According to B2GP-PLYP-D3(BJ)//ωB97X-D3(BJ), the gas-phase ion-pair formation e⁻ + VCl3I → VCl2I⁺ + Cl⁻ + e⁻ (remark: not checked against measurements) has a reaction threshold energy from thermochemistry at 0 K of 8.39 eV.